First-principles data

Calculations on SnMg$_{2}$GeO$_{6}$ in R3 with DFT (PBEsol) (remark: doubtful: it includes the strain energy of another functional's geometry) yield a ΔH$_{mix}$ relative to MgGeO$_{3}$ (R32) and MgSnO$_{3}$ (R32) of -1.052 meV per atom.